DFT results

PBEsol gives Au1 F6 Rb1 in R-3 a formation energy per atom of -1.56 eV/atom.
SOGGA gives Cu5Sn in R32 a formation energy per atom of -0.02 eV/atom.
r2SCAN gives Ga1 In1 S6 Sb2 in R3 a formation energy per atom of -0.45 eV/atom.
LDA gives ordered HgSe0.8Te0.2 in R3m a formation energy per atom of -0.18 eV/atom.
r2SCAN gives Ba1 N2 O4 Sr1 Ta2 in I4mm a formation energy per atom of -2.62 eV/atom.
PBEsol predicts that Ga1 K1 Sn1 in P6_3/mmc has a formation energy per atom of -0.20 eV/atom.
HSE06 gives Co4 Ni1 in Immm (remark: doubtful: the cell isn't fully relaxed) a formation energy per atom of -0.17 eV/atom.
rVV10 gives Hf1 Si2 in P6_222 a formation energy per atom of -0.35 eV/atom.
optB88-vdW predicts that ScRhTe in F-43m has a formation energy per atom of -1.04 eV/atom.
r²SCAN+rVV10 predicts that Al1 P1 S3 Se1 in P1 has a formation energy per atom of -0.68 eV/atom.
rSCAN gives Ga1 Hf1 Ru2 in P4/mmm a formation energy per atom of -0.67 eV/atom.
PBEsol gives Mg3 O8 Ta2 in R-3m a formation energy per atom of -2.79 eV/atom.